Compound  Space group  System  Theory  Result
Mg2RuRh  Fm-3m  wavelength: 633, thickness: 10  GGA-PBEsol  lowest of the three principal plasma energies 6.65 eV; ωp,mid/ωp,max (principal values) 1; reflectance R at λ = 633 nm 69 %; −ε1/ε2 at 633 nm 1.37; CIELAB lightness 77; CIE a* 13
barium thallium germanide BaTl3Ge  I4mm  wavelength: 532, thickness: 10  GGA-PBEsol  lowest of the three principal plasma energies 2.26 eV; reflectance R at λ = 532 nm 67 %; −ε1/ε2 at 532 nm 0.62; CIELAB lightness 84; CIE a* -3; b* 4